DFT results

## bilayer heterojunction with a WS2 top layer and a polar CuInP2S6 bottom layer, 2×2 on 1×1 supercell, polar layer strained to match, polarization pointing away from WS2, which sits on the Cu-free side
rev-vdW-DF2 results
remark: not checked against measurements
interlayer binding energy: 16.47 meV/Å²
interlayer spacing between the facing atomic planes: 3.260 Å
electrostatic potential step (vacuum above minus below): -0.417 V

## gas-phase dissociative ionization e⁻ + As(tBu)Cl2 → AsCl2 + tBu⁺ + 2 e⁻
B2GP-PLYP-D3(BJ)//ωB97X-D3(BJ) results
remark: not checked against measurements
thermochemical threshold energy at 0 K: 9.20 eV